{"formula": "InGa2AlSe6", "sg": "C2/c", "case": "(110) surface, thickness t = 8.4 Å", "xc": "HSE06", "CBM depth below vacuum [eV]": 4.16}
{"formula": "Mg2Zn3SSe4", "sg": "R3m", "case": "(11-20) surface, 4.0 Å film", "xc": "PBEsol", "CBM depth below vacuum [eV]": 3.50}
{"formula": "CaBiS2Br", "sg": "C2/m", "case": "(110) surface, thickness t = 7.7 Å", "xc": "PBEsol", "CBM depth below vacuum [eV]": 3.92}
{"formula": "Ta2SnO6", "sg": "C2/m", "case": "(110) surface, 10.6 Å film", "xc": "r2SCAN+rVV10", "CBM depth below vacuum [eV]": 4.29}
{"formula": "Ga3PAs2", "sg": "Cc", "case": "(010) surface, thickness t = 5.9 Å", "xc": "TASK", "CBM depth below vacuum [eV]": 4.41}
{"formula": "CsNa2TaS4", "sg": "I-42m", "case": "(100) surface, thickness t = 10.8 Å", "xc": "r²SCAN", "CBM depth below vacuum [eV]": 3.24}
{"formula": "Ta2W2O11", "sg": "R-3m", "case": "isolated sheet, 2 ML", "xc": "r2SCAN+D3(BJ)", "CBM depth below vacuum [eV]": 5.87}
{"formula": "InGaTe2", "case": "Ni at the In position (Ni_{In}) in a sheet, substitution level 1/9", "xc": "HSE06", "remark": "doubtful", "CBM depth below vacuum [eV]": 4.95}
{"formula": "LiI", "sg": "Fm-3m", "case": "(110) surface, 4.2 Å film", "xc": "MS-PBEl", "CBM depth below vacuum [eV]": 1.73, "expt.": "LiI (Fm-3m): electron affinity = 1.4 eV"}
{"formula": "ScBiSb2Se6", "case": "neutral Se vacancy (site 6 of 6) in a sheet, 20-atom cell", "xc": "r²SCAN", "remark": "doubtful", "CBM depth below vacuum [eV]": 4.35}
{"formula": "In3Ga2P2Sb3", "sg": "R3m", "case": "(11-20) surface, thickness t = 8.6 Å", "xc": "PBEsol", "CBM depth below vacuum [eV]": 3.98}
{"formula": "SnBr2", "sg": "P-3m1", "case": "isolated sheet, 2 ML", "xc": "HSE06", "CBM depth below vacuum [eV]": 4.05}